Computed values

Ba1 Cu2 O3 (I41/amd) | a test of r2SCAN+U's magnetic order (no splitting calculated) (remark: not an altermagnet) | average altermagnetic spin splitting (HSE06) 0.000 eV
Gd2Ni2O5 (P4/mmm) | a test of r2SCAN+U's magnetic order (no splitting calculated) (remark: not an altermagnet) | average altermagnetic spin splitting (HSE06) 0.000 eV